First-principles data

According to r2SCAN, Ba2CuAu3Sn4 (P-4m2) has an unscreened free-electron (Drude) plasma energy of 4.87 eV, a lowest principal unscreened plasma frequency of 3.75 eV, a lowest volume plasmon energy E_p of 11.28 eV, a localized surface plasmon resonance quality factor −ε_1/ε_2 at 633 nm of 0.26, a solar absorptance of an opaque sample of 41 % and a luminous transmittance T_lum for a 10 nm thin film of 35 %.